DFT results

According to r2SCAN meta-GGA, a Zn atom (bonded to 4 O; 2.36 Å from the defect) at interstitial H (charge -1; as a hydroxyl; nearest metals Zn at 2.4 Å, Zn at 2.4 Å, Ga at 2.5 Å, In at 2.9 Å and Ga at 2.9 Å) in low-density amorphous InGaZnO₄ (5.53 g/cm³) (remark: such values missed their lab check; a learned potential made the glass; metals trap two of the electrons, and in HSE06 such forms are almost never as stable as charge +1; includes a lasting rearrangement of the glass) has a C_Q(⁶⁷Zn) of 29.7 MHz and a quadrupolar asymmetry of 0.65.